Formula & Space group & Method & net spin moment [μ_B/atom] \\
\hline
Ga1 In1 S2 & P6$_3$mc, hexagonal & r2SCAN+rVV10 & 0.0 \\